Crystal & Symmetry & Case & Functional & Remark & Result \\
\hline
Ti3P-type Ta$_3$Si & - & O$_{\mathrm{i}}$ & r2SCAN & - & O binding energy (one added atom) 2.57 eV; effective volume of one added oxygen atom 9.1 Å^3; change in total cell magnetisation on addition of one oxygen atom 0.00 μB \\
hexagonal scandium zirconium nitride (ScZrN) & No. 187 & O$_{\mathrm{i}}$ & r2SCAN & - & O binding energy (one added atom) 5.86 eV; effective volume of one added oxygen atom -2.1 Å^3; change in total cell magnetisation on addition of one oxygen atom 0.00 μB \\
MgAl6O10 & Cm & interstitial O & r2SCAN & - & O binding energy (one added atom) -1.99 eV; effective volume of one added oxygen atom 6.8 Å^3; change in total cell magnetisation on addition of one oxygen atom 0.00 μB \\
orthorhombic magnesium silicon nitride & No. 33 & O$_{\mathrm{i}}$ & r2SCAN & - & O binding energy (one added atom) -0.68 eV; effective volume of one added oxygen atom 9.2 Å^3; change in total cell magnetisation on addition of one oxygen atom 0.00 μB \\
ε-FeSi-type nickel monosilicide & - & O$_{\mathrm{i}}$ & r2SCAN & with the framework broken & O binding energy (one added atom) 0.83 eV \\
monoclinic nickel palladium silicide (NiPdSi$_2$) & No. 11 & O$_{\mathrm{i}}$ & r2SCAN & - & O binding energy (one added atom) 0.87 eV; effective volume of one added oxygen atom 8.9 Å^3; change in total cell magnetisation on addition of one oxygen atom 0.00 μB \\
SrRh2B2 & Fddd & interstitial O & PBEsol & - & O binding energy (one added atom) 2.30 eV; effective volume of one added oxygen atom 8.2 Å^3; change in total cell magnetisation on addition of one oxygen atom 0.00 μB \\
cubic intermetallic Zr$_3$Ni$_6$Al$_2$ & No. 229 & O$_{\mathrm{i}}$ & r2SCAN & - & O binding energy (one added atom) 6.01 eV; effective volume of one added oxygen atom -3.0 Å^3; change in total cell magnetisation on addition of one oxygen atom 0.00 μB \\
Sc11Ge10 & I4/mmm & interstitial O & PBEsol & - & O binding energy (one added atom) 3.85 eV; effective volume of one added oxygen atom 0.1 Å^3; change in total cell magnetisation on addition of one oxygen atom 0.00 μB \\
orthorhombic intermetallic SrHgCd$_2$ & No. 63 & O$_{\mathrm{i}}$ & r2SCAN & - & O binding energy (one added atom) 3.03 eV; effective volume of one added oxygen atom 13.8 Å^3; change in total cell magnetisation on addition of one oxygen atom 0.00 μB \\
Hf$_2$AlN MAX phase & - & O$_{\mathrm{i}}$ & r2SCAN & - & O binding energy (one added atom) 4.30 eV; effective volume of one added oxygen atom 2.3 Å^3; change in total cell magnetisation on addition of one oxygen atom 0.00 μB \\
tetragonal ordered InAs$_{0.5}$P$_{0.5}$ & No. 115 & O$_{\mathrm{i}}$ & r²SCAN+rVV10 & - & O binding energy (one added atom) 1.51 eV; effective volume of one added oxygen atom 13.5 Å^3; change in total cell magnetisation on addition of one oxygen atom 0.00 μB \\
NbW5 & Cmmm & interstitial O & r2SCAN & - & O binding energy (one added atom) 0.55 eV; effective volume of one added oxygen atom 9.4 Å^3; change in total cell magnetisation on addition of one oxygen atom 0.00 μB \\
AgSn2Sb3 & Cc & interstitial O & r²SCAN+rVV10 & - & O binding energy (one added atom) 1.60 eV; effective volume of one added oxygen atom 9.8 Å^3; change in total cell magnetisation on addition of one oxygen atom 0.00 μB \\
cubic Ti$_7$SiN$_8$ & No. 225 & O$_{\mathrm{i}}$ & PBEsol & - & O binding energy (one added atom) -0.07 eV; effective volume of one added oxygen atom 12.9 Å^3; change in total cell magnetisation on addition of one oxygen atom 0.00 μB \\
trigonal zirconium oxide (Zr$_2$O) & No. 149 & O$_{\mathrm{i}}$ & r2SCAN & - & O binding energy (one added atom) 5.25 eV; effective volume of one added oxygen atom -0.2 Å^3; change in total cell magnetisation on addition of one oxygen atom 0.00 μB \\